Computed values

crystal	space group	case	method	remark	result
YPb2BiO6	Fm-3m	-	PBE	doubtful	m_h* (harmonic average over directions) 1.770 m_e
LiAgCl2	P4/mmm, #123	-	mBJ	doubtful	m_h* (harmonic average over directions) 0.850 m_e
CdZn2S2Te	Imm2, #44	-	PBE	-	m_h* (harmonic average over directions) 0.528 m_e; polycrystalline shear modulus in the Voigt-Reuss-Hill approximation 21.75 GPa; Young's modulus (Voigt–Reuss–Hill average) 57.54 GPa; VRH Poisson's ratio 0.323; polycrystalline P-wave velocity 4.149 km s⁻¹
GeSi5	Pmma, #51	-1.6% uniaxial strain along [010]	PBEsol	-	m_h* (harmonic average over directions) 0.199 m_e; strain energy 2.605 meV/atom; stress along the uniaxial loading direction (positive for tension) -2.533 GPa
Cs2SBr3I3	R3m, #160	-	PBEsol	-	m_h* (harmonic average over directions) 0.901 m_e
Ag5Ti2F13	C2/m, #12	-	RPBE	doubtful	m_h* (harmonic average over directions) 3.972 m_e
w-BN	P63mc, #186	+2.4% uniaxial strain along [1-100]	GFN1-xTB (tight binding)	-	m_h* (harmonic average over directions) 0.996 m_e; strain energy 8.893 meV/atom; stress along the uniaxial loading direction (positive for tension) 19.83 GPa
Y2Al3B3N8	Pm	on the lattice of In2Al3B3N8	PBEsol	-	m_h* (harmonic average over directions) 1.991 m_e
InSc2BN4	Cm, #8	-	PBEsol	-	m_h* (harmonic average over directions) 1.203 m_e
YInN2	P-3m1	-	PW91	-	m_h* (harmonic average over directions) 0.454 m_e
NaAg2PS4	P-421m, #113	-	r²SCAN	doubtful	m_h* (harmonic average over directions) 1.260 m_e
Sn2GeSiO8	I-4	+0.75% biaxial strain in the (100) plane	PBEsol+D3	doubtful	m_h* (harmonic average over directions) 8.551 m_e